Simulation summary

crystal; space group; theory; result
monoclinic Cu2Pt3Pd2; C2/m, monoclinic; r2SCAN; "mean net atomic charge of Pd from Bader analysis -0.06 e; mean net atomic charge of Pt from Bader analysis -0.19 e; mean net atomic charge of Cu from Bader analysis 0.34 e"
Na6MnS4; P63mc; r2SCAN; "mean net atomic charge of Na from Bader analysis 0.84 e; mean net atomic charge of Mn from Bader analysis 1.10 e; mean net atomic charge of S from Bader analysis -1.54 e"